When S2SeSn3 [P-3m1] is calculated with HSE06+SOC, the intrinsic conductivity normalised by the relaxation time τ at room temperature is 0.52 ×10¹⁸ per Ω m s, the intrinsic conductivity normalised by the relaxation time τ at 600 K is 4.7 ×10¹⁸ per Ω m s and the intrinsic conductivity normalised by the relaxation time τ at 900 K is 11 ×10¹⁸ per Ω m s.
We ran r²SCAN on YPd3S4 [Pm-3n] and found that its formation energy per atom is -1.05 eV atom⁻¹.
When La2MoTe3O12 [Pnma] is calculated with r²SCAN, the highest infrared-active longitudinal optical mode frequency is 921 cm⁻¹.
When TiMnCoSi [F-43m] (at 600 K) is calculated with r²SCAN, the phononic part of the thermal conductivity is 26 W/m-K, the κ_L (isotopically pure) is 27 W/m-K, the lattice thermal conductivity including grain-boundary scattering (100 nm grains) is 20 W/m-K, the lattice thermal diffusivity α_L is 7.5 mm²/s, the volumetric heat capacity at constant volume is 3.48 MJ/(m³ K) and the heat-capacity-weighted phonon–phonon linewidth in per cent of frequency is 0.44.
We ran r2SCAN+SOC on n-type conduction in Ag2CdO4 [I4_1/amd] (remark: The undoped crystal's own electrons and holes change the coefficient by 10 μV/K or more up to 10¹⁸ per cm³ at 600 K and up to 10¹⁹ at 900 K, and the second set's often at heavier doping and lower temperature too. Those values hang on the gap, and on giving electrons and holes the same relaxation time. r2SCAN usually makes a gap too narrow. HSE06 gives these bands a gap of 1.99 eV) and found that its absolute Seebeck coefficient S(T = 900 K) at doping level N = 1e+18 cm⁻³ is -235 uV/K, its absolute Seebeck coefficient S(T = 900 K) at doping level N = 1e+19 cm⁻³ is -407 uV/K, its absolute Seebeck coefficient S(T = 900 K) at doping level N = 1e+20 cm⁻³ is -372 uV/K and its absolute Seebeck coefficient S(T = 900 K) at doping level N = 1e+21 cm⁻³ is -184 uV/K.
When UO2F2 [R-3m] is calculated with r2SCAN+rVV10 and r2SCAN, the Fröhlich electron-phonon coupling parameter for holes is 7.17 and the mean longitudinal optical phonon energy is 52 meV.
We ran r2SCAN+rVV10 on CoCrSe2 [Pmm2] (300 K) and found that its median v_g (heat carriers, highest-κ direction) is 1.9 km s⁻¹ and its median τ_ph (heat carriers, highest-κ direction) is 28 ps.
When AlCuMg30O32 [P4/mmm] is calculated with r²SCAN, the Cu root mean square displacement (1D RMSD) at 0 K is 0.050 Å, the Mg root mean square displacement (1D RMSD) at 0 K is 0.047 Å, the Al root mean square displacement (1D RMSD) at 0 K is 0.044 Å and the O root mean square displacement (1D RMSD) at 0 K is 0.051 Å.